Simulation summary

hexagonal LaMnGa (space group P-62m, hexagonal) by r²SCAN (remark: the magnetic order is undecided) -> magnetic moment 0.00 μB per atom
cubic CsRb2As (space group Fm-3m, cubic) by r²SCAN -> magnetic moment 0.00 μB per atom